DFT results

crystal & symmetry & case & theory & remark & result \\
\hline
Ge$_{11}$Si$_5$ & Cm & neutral germanium vacancy (VGe) (site 8 of 11), periodic cell with 48 atoms & r²SCAN+rVV10 & - & calculated gap between filled and empty levels 0.000 eV \\
Co$_2$B$_2$O$_5$ & P$\bar{1}$ & substitutional iron impurity at the cobalt site (FeCo) (site 2 of 2), 1/8 substitution & r²SCAN & - & calculated gap between filled and empty levels 0.507 eV \\
K$_3$Nb$_2$BiO$_9$ & P$\bar{3}$m1 & substitutional chlorine impurity at the oxygen site (ClO) (next to 2 Nb), 1/18 substitution & HSE06 & doubtful: a missing or small moment may come from starting with too little spin, or none & calculated gap between filled and empty levels 0.000 eV \\
In$_4$NP$_2$As & Pm & neutral arsenic on the nitrogen site (AsN), periodic cell with 32 atoms & LDA & - & calculated gap between filled and empty levels 0.000 eV \\
Li$_2$BaSiTe$_4$ & I$\bar{4}$2m & substitutional antimony impurity at the tellurium site (SbTe), 1/16 substitution & SCAN0 & - & calculated gap between filled and empty levels 1.587 eV; net spin moment of the cell 1 μB; largest spin moment on one atom 0.446 μB \\
tetragonal SrTiO3 & I4/mcm & F substituting for O (6-fold site), 16.7% F & HSE06 & - & calculated gap between filled and empty levels 0.000 eV \\
Sn$_5$Ge$_7$Si$_4$ & P3m1 & substitutional aluminum impurity at the tin site (AlSn) (next to 3 Si and 1 Sn), 1/15 substitution & HSE06 & - & calculated gap between filled and empty levels 0.000 eV \\
C$_2$NH$_8$Br & P2$_1$/m & substitutional tellurium impurity at the bromine site (TeBr), 1/4 substitution & evGW@r²SCAN & - & calculated gap between filled and empty levels 3.592 eV \\
wurtsalt ZnZrN$_2$ & P3m1 & substitutional silicon impurity at the nitrogen site (SiN) (6-fold site), 1/18 substitution & evGW@r²SCAN & - & calculated gap between filled and empty levels 0.766 eV \\
cubic ZrV$_2$O$_7$ & Pa$\bar{3}$ & substitutional rhenium impurity at the zirconium site (Re$_{Zr}$), 1/4 substitution & HSE06 & doubtful: the run may have ended in a false, metastable or unconverged electronic or spin state & calculated gap between filled and empty levels 0.000 eV \\
In$_7$GaAs$_5$Sb$_3$ & Pm & substitutional germanium impurity at the arsenic site (GeAs) (site 4 of 5), 1/10 substitution & HSE06 & - & calculated gap between filled and empty levels 0.000 eV \\
SnSiGe2 & P-4m2 & - & r²SCAN+rVV10 & - & calculated gap between filled and empty levels 0.000 eV \\
MgHgZnS3 & P3m1 & neutral Mg interstitial, 48-atom cell & LDA & - & calculated gap between filled and empty levels 0.037 eV \\
cubic antiperovskite Ca$_3$SiO & - & neutral silicon interstitial (Si$_{i}$), periodic cell with 40 atoms & HSE06 & - & calculated gap between filled and empty levels 0.000 eV \\
AlPSe$_3$ & C2/m & neutral selenium on the phosphorus site (SeP), periodic cell with 30 atoms & HSE06+D3(BJ) & - & calculated gap between filled and empty levels 0.757 eV; net spin moment of the cell 1 μB; largest spin moment on one atom 0.247 μB \\
Ga$_3$AlNAs$_3$ & Pmm2 & substitutional cadmium impurity at the gallium site (CdGa) (site 3 of 3), 1/12 substitution & HSE06 & - & calculated gap between filled and empty levels 0.000 eV \\
ceria (CeO$_2$) & - & substitutional carbon impurity at the oxygen site (CO), doped with 6.25% carbon & HSEsol & - & calculated gap between filled and empty levels 0.963 eV; net spin moment of the cell 2 μB; largest spin moment on one atom 0.765 μB \\
LiLa$_2$FeO$_6$ & R$\bar{3}$ & substitutional hafnium impurity at the lanthanum site (HfLa), 1/8 substitution & M05-2X & not the ground state & calculated gap between filled and empty levels 4.310 eV; net spin moment of the cell 11 μB; largest spin moment on one atom 3.329 μB \\
HfPtSi & Pnma & substitutional germanium impurity at the silicon site (GeSi), 1/8 substitution & TM & doubtful: the cell isn't fully relaxed & calculated gap between filled and empty levels 0.000 eV \\
HgPbO$_3$ & R$\bar{3}$ & neutral interstitial hydrogen (H$_{i}$), periodic cell with 40 atoms & LDA & - & calculated gap between filled and empty levels 0.000 eV \\
Ga$_5$Al$_3$As$_7$Sb & Pm & neutral arsenic vacancy (VAs) (site 4 of 7), periodic cell with 32 atoms & HSE06 & - & calculated gap between filled and empty levels 0.000 eV \\
Cu$_2$ZnGeTe$_4$ & I$\bar{4}$ & substitutional rhenium impurity at the copper site (ReCu) (site 2 of 2), 1/8 substitution & HSE06 & - & calculated gap between filled and empty levels 0.000 eV \\
Cd4Hg2Se5Te & Cm & - & WC & - & calculated gap between filled and empty levels 0.030 eV \\
Sb4Te3 & R-3m & Mg substituting for Sb (6-fold site), 1 in 16 & r²SCAN & - & calculated gap between filled and empty levels 0.000 eV \\
CaGd$_2$O$_4$ & Fd$\bar{3}$m & neutral gadolinium vacancy (VGd), periodic cell with 28 atoms & PBE0 & doubtful: the k-mesh, or the interpolation on it, may be too coarse & calculated gap between filled and empty levels 0.357 eV \\
Cu₂HgSnSSe₃ & Cm, monoclinic & chlorine at the selenium position (ClSe) (site 1 of 2), substitution level 1/12 & PBEsol & - & calculated gap between filled and empty levels 0.000 eV \\
NaLiH$_2$S$_2$ & C2 & substitutional arsenic impurity at the sulfur site (AsS), 1/8 substitution & HSE06 & - & calculated gap between filled and empty levels 1.437 eV; net spin moment of the cell 1 μB \\
Ca2GeS4 & P21 & As substituting for S (site 3 of 4), 1 in 16 & PBEsol & - & calculated gap between filled and empty levels 0.476 eV \\
MgHg$_2$Zn$_2$Te$_5$ & Cm & - & LDA & - & calculated gap between filled and empty levels 0.047 eV \\
B$_7$N$_4$P$_3$ & Imm2 & substitutional silicon impurity at the boron site (SiB) (site 5 of 7), doped with 14.3% silicon & HSE06 & - & calculated gap between filled and empty levels 0.000 eV \\
W$_2$SSe$_3$ & P3m1 & neutral tungsten vacancy (VW) (site 1 of 4), periodic cell with 48 atoms & HSEsol & doubtful: a hybrid seldom loses a moment, so this one has probably kept a false state from its start & calculated gap between filled and empty levels 0.000 eV; net spin moment of the cell 0.000 μB; largest spin moment on one atom 0.179 μB \\
In$_4$Ga$_3$AlSb$_8$ & Pm & neutral indium on the gallium site (InGa) (site 2 of 3), periodic cell with 32 atoms & optPBE-vdW & doubtful: the k-points may have missed a band edge, or a crossing of bands & calculated gap between filled and empty levels 0.053 eV \\